Simulation summary

We ran r²SCAN on polar orthorhombic ZrO2 (space group 29) with cation-site Gd at 12.5% and compensating O vacancies on 3.12% of the O sublattice (epitaxial constraint: polar phase (001), biaxial strain 0%, orientation of lowest energy for this phase, 1 SQS, Zr28Gd4O62) (remark: not checked against measurements) and found that its shortest edge of the pseudocubic cell is 5.122 Å, its middle edge of the pseudocubic cell is 5.180 Å and its longest edge of the pseudocubic cell is 5.309 Å. We ran HSE06 on the (N_O + W_In) complex in bixbyite indium oxide (space group Ia-3, No. 206) (minimum-energy configuration at every charge state) (remark: the pair may not be bound; not checked against measurements) and found that its lowest principal value of the elastic dipole (positive if it expands the crystal) (charge +4, Fermi level at the valence band top) is 5.4 eV, its middle principal value of the elastic dipole (positive if it expands the crystal) (charge +4, Fermi level at the valence band top) is 10.7 eV and its highest principal value of the elastic dipole (positive if it expands the crystal) (charge +4, Fermi level at the valence band top) is 11.7 eV. We ran HSE06 on rhenium ad-atom on a single freestanding sheet of 2H-phase WSe2 (remark: the same atoms are lower as another defect; not checked against measurements) and found that its binding energy of the free neutral atom to the sheet (positive if bound) is 0.74 eV. We ran LAK on r2SCAN geometries on an H atom (of a hydroxyl; nearest O at 0.967 and 2.41 Å; its O has In at 2.27 Å (which has 5 O), In at 2.28 Å (5 O), In at 2.29 Å (6 O)) at interstitial H (charge +1; as a hydroxyl; nearest metals In at 2.5 Å, Ga at 2.6 Å, In at 2.7 Å, In at 2.7 Å and In at 2.7 Å) in amorphous phase of In-Ga-Zn-O with 3:1:1 cation stoichiometry (remark: such values missed their lab check, which had only other elements; a learned potential made the glass) and found that its quadrupole coupling C_Q of ²H is 0.303 MHz and its field-gradient asymmetry η is 0.04. When the etch step (*O)3SiF + H2O(g) → (*O)2SiF(OH) + *OH (H2O breaking the Si-O back bond) on α-quartz SiO2(10-10) with 7.6 vicinal silanols per nm² (1.31 nm² cell) is calculated with transition-state theory on r2SCAN+rVV10 (remark: this method missed its lab check on barriers), the log10 of the rate of crossing the barrier in s⁻¹ (from the gas at 1 Torr, per free site, 250 °C) is -5.6, the log10 of the rate of crossing the barrier in s⁻¹ (from the gas at 1 Torr, per free site, 600 °C) is -2.7, the log10 of the rate constant of crossing the barrier in s⁻¹ (from the adsorbed state, 25 °C) is -13.2, the log10 of the rate constant of crossing the barrier in s⁻¹ (from the adsorbed state, 250 °C) is -2.4 and the log10 of the rate constant of crossing the barrier in s⁻¹ (from the adsorbed state, 600 °C) is 3.3. We ran DD-r2SCAN on the (La_Zr + Nb_Zr) complex in monoclinic zirconia (minimum-energy configuration at every charge state) (remark: the pair may not be bound; the supercell may bias an open shell's anisotropy; not checked against measurements) and found that its lowest principal value of the elastic dipole (positive if it expands the crystal) (charge -2, Fermi level at the valence band top) is 13.7 eV, its middle principal value of the elastic dipole (positive if it expands the crystal) (charge -2, Fermi level at the valence band top) is 19.6 eV and its highest principal value of the elastic dipole (positive if it expands the crystal) (charge -2, Fermi level at the valence band top) is 28.0 eV. We ran HSE06 on Al on Hf's site next to W on Hf's site in HfZrO4 (space group Pc) (an ordered alloy, in its lowest form at each charge) (remark: the supercell may bias an open shell's anisotropy; not checked against measurements) and found that its change in formation energy at a hydrostatic volume change of -1.5% (charge -1, Fermi level at the valence band top) is -113 meV, its change in formation energy at a hydrostatic volume change of +1.5% (charge -1, Fermi level at the valence band top) is 98 meV, its change in formation energy at -2% biaxial strain in the (001) plane (charge -1, Fermi level at the valence band top) is -270 meV, its change in formation energy at +2% biaxial strain in the (001) plane (charge -1, Fermi level at the valence band top) is 78 meV, its change in formation energy at -1% strain under uniaxial stress along [100] (charge -1, Fermi level at the valence band top) is -30 meV and its change in formation energy at +1% strain under uniaxial stress along [100] (charge -1, Fermi level at the valence band top) is 9 meV. We ran HSE06 on a Hf atom (bonded to 6 O at 2.02 to 2.41 Å; 2.2 Å from the defect's centre; 3.6 Å into the amorphous HfO2 from the interface) at an O vacancy (charge 0; 5.1 Å into the amorphous HfO2 from the interface) in a stack of amorphous HfO2 on amorphous Al2O3 (remark: one small model of the interface) and found that its intrinsic-atomic-orbital (IAO) charge of Hf (ground state) is 1.37 e. When an In atom (with a share of the trapped electrons; neighbours O at 2.07, 2.14, 2.15 and 2.61 Å; nearest metal Ga at 2.65 Å; 1.69 Å from the defect) at an O vacancy with one H 3.2 Å away (charge -1; as H on metal; the missing O was bonded to 1 In and 2 Ga; the metals nearest to the vacant site are In at 1.7 Å, Ga at 1.7 Å, Ga at 2.2 Å, Ga at 2.6 Å and Ga at 3.5 Å) in indium gallium oxide (amorphous, 1 In per 1 Ga) is calculated with HSE06 on r2SCAN geometries (remark: such values missed their lab check, which had only other elements; a learned potential made the glass; metals trap two of the electrons, and in HSE06 such forms are almost never as stable as charge +1; includes a lasting rearrangement of the glass), the quadrupole coupling C_Q of ¹¹⁵In is -247 MHz and the field-gradient asymmetry η is 0.35. We ran r2SCAN with half a core hole on an O atom (neighbours In at 2.06 Å (which has 6 O), In at 2.06 Å (5 O), In at 2.17 Å (6 O)) in indium gallium oxide (amorphous, 3 In per 1 Ga) (non-defective cell, melt-quench realization 8, spectrum broadened by 1 eV, photon energies calibrated using the experimental ZnO peak) (remark: not checked against measurements; a learned potential made the glass) and found that its peak cross-section of the O K-edge absorption (1st of 2 peaks) is 1.04 Mb and its peak cross-section of the O K-edge absorption (2nd of 2 peaks) is 1.01 Mb. When a Ga atom (bonded to 4 O; 3.49 Å from the defect) at interstitial H (charge -1; as H on metal; nearest metals Zn at 1.8 Å, In at 1.8 Å, In at 2.7 Å, Zn at 3.3 Å and Zn at 3.3 Å) in amorphous phase of In-Ga-Zn-O with 3:2:1 cation stoichiometry is calculated with r²SCAN (remark: such values missed their lab check; a learned potential made the glass; usually not the lowest form at this charge), the quadrupole coupling C_Q of ⁷¹Ga is 15.4 MHz and the field-gradient asymmetry η is 0.63. We ran TASK on V_O+F near the SiO2/relaxed Si0.5Ge0.5(001) interface (a-SiO2 side of interface 1, d = 0.0 Å) (remark: one site in one model; shallow levels aren't counted; its depth differs with its charge) and found that its stable charge with the Fermi level at the VBM of Si0.5Ge0.5 is 1 e and its stable charge with the Fermi level at the CBM of Si0.5Ge0.5 is -1 e.